Computed values

With HSE06, we obtain for a V_Fe^{0} center (site 1 of 2) in 6H-BaFeO3 in P6_3/mmc (supercell size: 30 atoms) (remark: doubtful: the run may have ended in a false, metastable or unconverged electronic or spin state) a DOS within ~0.4 eV of EF of 0.246 states/eV per atom, a spin polarization around the Fermi energy of -49.63 %, a total magnetic moment per cell of 18 Bohr magnetons and a largest single-site spin moment (m_max) of 4.024 Bohr magnetons.
Calculations on a V_P^{0} center (site 1 of 3) in In4NP3 in P3m1 (32-atom supercell, referenced to the pure elements) with PET-OMAD-S+D3(BJ) (machine-learned potential) yield a formation energy of 1.85 eV.